Simulation summary

Compound	Case	Method	Remark	Result
Ge dopant on the Zr site at the 180° (010) domain wall in orthorhombic Pca2_1 ZrO2	tetragonal mode preserved across the wall, polar layers in registry, charge state 0, defect at (0, 0, 0) in the nonpolar parent cell, one defect per 54 Å² of wall	r2SCAN+rVV10	not checked against measurements; the wall slides freely from some places	binding energy of the defect to the domain wall, positive for attraction 0.685 eV
wurtzite AlN with Zn replacing Al at the 180° domain wall on (10-10)	inversion domain boundary of zigzag IDB* type, charge state -1, wall area per defect 93 Å²	LDA on r2SCAN+rVV10 geometries	not checked against measurements; uncorrected for its images' field, which can attract the wall	binding energy of the defect to the domain wall, positive for attraction 0.050 eV; magnitude of ΔE between the domains on either side of the wall 0.000 eV
V_O point defect at the 180° DW on (010) in o-HfO2 (Pca2_1)	tetragonal order retained and polar layers in registry across the DW, defect charge +2, site (0.25, 0.25, 0.25) of the nonpolar reference cell, O site coordination 4, 1 defect/53 Å² of DW	LDA on r2SCAN+rVV10 geometries	not checked against measurements; the wall slides freely from some places; uncorrected for its images' field, which can attract the wall	binding energy of the defect to the domain wall, positive for attraction 0.858 eV
wurtzite AlN with Sc replacing Al at the 180° domain wall on (21-30)	stepped IDB* (a kink each 2½ cells), propagating through movement of those kinks, net defect charge 0, one defect in each 123 Å² of wall	PBEsol on r2SCAN+rVV10 geometries	not checked against measurements	binding energy of the defect to the domain wall, positive for attraction 0.090 eV; magnitude of ΔE between the domains on either side of the wall 0.000 eV
Si dopant on the Hf site at the 180° (010) domain wall in orthorhombic Pca2_1 HfO2	with the tetragonal pattern kept and the polar layers in register, at -1% biaxial strain across the polar axis, charge 0, defect at (0, 0, 0) of the non-polar parent's cell, one defect per 53 Å² of wall	r2SCAN+rVV10	not checked against measurements; the wall slides freely from some places; the wall is held partway through a step, so it depends on the defects' spacing	binding energy of the defect to the domain wall, positive for attraction 0.795 eV
wurtzite AlN with Mg replacing Al at the 180° domain wall on (21-30)	stepped IDB* (a kink each 2½ cells), propagating through movement of those kinks, net defect charge -1, one defect in each 82 Å² of wall	r2SCAN+rVV10	not checked against measurements; uncorrected for its images' field, which can attract the wall	binding energy of the defect to the domain wall, positive for attraction 0.069 eV; magnitude of ΔE between the domains on either side of the wall 0.000 eV
wurtzite AlN with C replacing N at the 180° domain wall on (10-10)	inversion domain boundary of zigzag IDB* type, charge state -1, wall area per defect 93 Å²	LDA on r2SCAN+rVV10 geometries	not checked against measurements; uncorrected for its images' field, which can attract the wall	binding energy of the defect to the domain wall, positive for attraction 0.029 eV; magnitude of ΔE between the domains on either side of the wall 0.000 eV
N dopant on the O site at the 180° (010) domain wall in orthorhombic Pca2_1 HfO2	tetragonal order retained and polar layers in registry across the DW, defect charge -1, site (0.25, 0.75, 0.25) of the nonpolar reference cell, O site coordination 3, 1 defect/106 Å² of DW	r2SCAN on r2SCAN+rVV10 geometries	not checked against measurements; uncorrected for its images' field, which can attract the wall	binding energy of the defect to the domain wall, positive for attraction 0.129 eV; magnitude of ΔE between the domains on either side of the wall 0.003 eV
tungsten substituting for titanium at the 180-degree domain wall on (100) in tetragonal PbTiO3	epitaxially strained to SrTiO3 (a and b fixed), charge state q = +2, defect at fractional coordinates (0.5, 0.5, 0.5) of the non-polar parent cell, one defect per 65 Å² of wall	LDA on r2SCAN+rVV10 geometries	not checked against measurements; uncorrected for its images' field, which can attract the wall	binding energy of the defect to the domain wall, positive for attraction 0.042 eV; magnitude of ΔE between the domains on either side of the wall 0.003 eV
(B_Ga + Sc_Ga) pair at the 180° (10-10) DW in wz-GaN	m-plane IDB*, defect in the 0 charge state at (0.333, 0.667, 0) + (-0.667, -0.333, 0), nonpolar parent setting, areal density 1/(99 Å²)	r2SCAN on r2SCAN+rVV10 geometries	not checked against measurements	binding energy of the defect to the domain wall, positive for attraction 0.263 eV; magnitude of ΔE between the domains on either side of the wall 0.000 eV
V_N at a (10-10) 180° domain wall in wurtzite AlN	inversion domain boundary of zigzag IDB* type, charge state +3, wall area per defect 185 Å²	r2SCAN on r2SCAN+rVV10 geometries	not checked against measurements; uncorrected for its images' field, which can attract the wall	binding energy of the defect to the domain wall, positive for attraction 0.509 eV; magnitude of ΔE between the domains on either side of the wall 0.000 eV
Ca_Li defect at the (11-20) 180° domain wall in R3c LiNbO3	wall of Y type, charge +1, defect at (0.25, 0.25, 0.25) in the non-polar parent phase's rhombohedral cell, coverage of one defect per 82 Å² of wall	LDA on r2SCAN+rVV10 geometries	not checked against measurements; uncorrected for its images' field, which can attract the wall	binding energy of the defect to the domain wall, positive for attraction 0.028 eV; magnitude of ΔE between the domains on either side of the wall 0.003 eV